Computed values

PtTiZr2 (P4/mmm, #123) by PBEsol → θD from the mean sound velocity 299.4 K
LaAgHgGa2 (F222) by GAM → volume 23.3 Å³ per atom
Ta2MgC (P63/mmc, #194) by MACE-MPA-0 (machine-learned potential) (remark: without LO-TO splitting) → highest Γ-point phonon frequency 510 1/cm
YSeI (Pmmn, #59), biaxially strained by -3% in the (001) plane by optB88-vdW → strain energy 16.91 meV atom⁻¹, average of the two in-plane principal stresses (tension taken as positive) -2.599 GPa
Si2CGe (P-4m2), at 5 GPa by HSE06 → theoretical electronic band gap 0.00 eV
ZnInAlSe3Te (P1) by PBEsol → volume 26.5 Å³ per atom
ZrLi2AgNaO4 (Cm, #8) by PBEsol → ε(0) 14.5
HfSnK2Te3Se (Pm, #6) by SevenNet-l3i5 (machine-learned potential) → incompressibility 22 GPa
Be2Cd2STe3 (P3m1, #156) by r²SCAN → average electron effective mass 0.22 m0
trichromium silicide (Fm-3m, #225) by r²SCAN (remark: doubtful) → formation energy from the elements -0.13 eV atom⁻¹ [measured: Cr3Si (cubic, Pm-3n): formation enthalpy -33.7 kcal/mol, or -0.365 eV/atom]
Ba2Cd2Au4ZnHg (C222) by HSE06 → theoretical electronic band gap 0.00 eV
Ag3Pt (Pm-3m, #221), uniaxial strain ∥ [111]: +2% by PET-OMAD-S (machine-learned potential) → minimum optical phonon frequency ω_min at the Γ point (imaginary modes negative) 111.3 1/cm